Compound & Space group & System & Method & Remark & Result \\
\hline
tetragonal gallium aluminum antimonide (GaAlSb$_2$) & P-4m2 & substitutional Pd impurity at the Ga site, an ordered alloy, in the growth that favours it most, with chemical potentials relative to the elements of -1.36 eV for Pd and -0.41 eV for Ga & r2SCAN+rVV10 with HSE06 band edges & a lower state may be missing; not checked against measurements & formation energy with Fermi level at valence band top (charge 0) 2.69 eV; formation energy with Fermi level at valence band top (charge -1) 3.03 eV; formation energy with Fermi level in mid gap 2.49 eV \\
ferroelectric LiNbO$_3$ & - & substitutional Cd impurity at the Nb site, in the growth that favours it most, with chemical potentials relative to the elements of -1.44 eV for Cd and -7.72 eV for Nb & r2SCAN with HSE06 band edges + a polaron self-interaction correction & not checked against measurements & formation energy with Fermi level at valence band top (charge -2) 8.33 eV \\
hafnium zirconium oxide (HfZrO$_4$) & P2$_1$ & Co interstitial defect, an ordered alloy, in the growth that favours it most, with chemical potentials relative to the elements of 0 eV for Co & r2SCAN with HSE06 band edges & a lower state may be missing; not checked against measurements & formation energy with Fermi level at valence band top (charge +3) -4.59 eV; formation energy with Fermi level at valence band top (charge +2) -2.70 eV; formation energy with Fermi level at valence band top (charge +1) -0.05 eV; formation energy with Fermi level at valence band top (charge 0) 3.87 eV; formation energy with Fermi level at valence band top (charge -1) 8.52 eV; formation energy with Fermi level at valence band top (charge -2) 13.56 eV \\
luzonite Ga3AlAs4 & P-43m & interstitial Ta, an ordered alloy, in the growth that favours it most, with chemical potentials relative to the elements of -0.51 eV for Ta & r2SCAN with HSE06 band edges & a lower state may be missing; not checked against measurements & formation energy with Fermi level at valence band top (charge +2) 2.71 eV; formation energy with Fermi level at valence band top (charge +1) 3.55 eV; formation energy with Fermi level at valence band top (charge 0) 4.77 eV; formation energy with Fermi level at valence band top (charge -1) 6.41 eV; formation energy with Fermi level in mid gap 4.38 eV \\